Computed values

Formula; Space group; System; Method; Result
GeS₄Sr₂; P2₁/m; -; HSE06; computed Eg^dir 3.50 eV
Ga2GeTe; I-42d; -; r²SCANh; net magnetization 0.0 Bohr magnetons per atom
Ag₂BeSiTe₄; I4̄2m; -; r2SCAN; computed Eg^dir 0.49 eV
Al4SiO8; C2/m; -; r2SCAN; "shear modulus G 119 GPa; modulus of elasticity 300 GPa"
N₇Ti₈; Fm3̄m; -; r²SCAN, with independent particles; "extinction coefficient κ of the film at a wavelength of 365 nm 1.40; film refractive index at 365 nm 1.63"
ordered Mg₀.₇₅Zn₀.₂₅S; P4̄3m; -; perturbation theory (r²SCAN); ε∞ (AMSET input) 4.1
AuBiCa; F4̄3m; -; r²SCAN, with independent particles; "extinction coefficient κ of the film at a wavelength of 193 nm 2.24; film refractive index at 193 nm 1.21; thickness needed to block 193 nm light to OD 3 50 nm"
C₃Sn₂Zr₅; R3̄m; -; r2SCAN; "shear modulus G 101 GPa; modulus of elasticity 248 GPa"
O₁₅Sr₃Ta₅; P4/mbm; -; r2SCAN; atomic volume 13 Å3/atom
ordered InSb₀.₅P₀.₅; R3m; -; r²SCAN, harmonic; "min. optical phonon freq. at Γ (DFT-r2SCAN, neg. if imag.) 42 cm-1; highest zone-centre mode frequency from r²SCAN, neglecting LO–TO splitting 297 cm-1; lowest cell-doubling phonon frequency (r2SCAN, negative if imaginary) 30 cm-1; largest imaginary phonon frequency (r2SCAN, given as negative, 0 if none) 0 cm-1; maximum phonon frequency (r2SCAN) 312 cm-1; r2SCAN phonon frequency averaged over all modes 154 cm-1"
Mo5Cr11; Pm; (101) surface, no spin; LDA; surface energy per unit area 3.3 J m⁻²
BiScTe₃; R3m; -; optB88-vdW; atomic volume 33 Å3/atom